When CaF2 (Fm-3m) (fluorite-type structure, in tension along [100], other stresses relaxed) is calculated with DFT (r2SCAN), the spacing of the F-F neighbours stretched most by the load at 0% strain in tension is 2.717 Å, the spacing of the F-F neighbours stretched most by the load at 1% strain in tension is 2.745 Å, the spacing of the F-F neighbours stretched most by the load at 2.5% strain in tension is 2.785 Å, the spacing of the F-F neighbours stretched most by the load at 5% strain in tension is 2.853 Å, the spacing of the F-F neighbours stretched most by the load at 7.5% strain in tension is 2.921 Å and the spacing of the F-F neighbours stretched most by the load at 10% strain in tension is 2.989 Å.